DFT results

crystal, case, functional, remark, isotropic part of the zinc-67 hyperfine coupling [MHz], b(⁶⁷Zn) (hyperfine convention A∥ = a + 2b) [MHz]
wurtzite zinc oxide, "S–Ag complex (S_O–Ag_Zn), charge 0, spin 1/2, about C3v symmetry, nucleus: Zn with 4 O at 1.95 to 2.01 Å, 2.95 Å from the atom with the most spin, mean of 3 alike", r2SCAN on HSE06 geometries, the isotropic part lacks core polarization, -3.98, 0.41